- GePtSc$_2$ (Amm2, No. 38): r2SCAN atomic volume 19 A^3/atom
- Cu$_{12}$Nb$_3$SbTe$_{16}$ (I$\bar{4}$3m, No. 217): HSEsol atomic volume 26 A^3/atom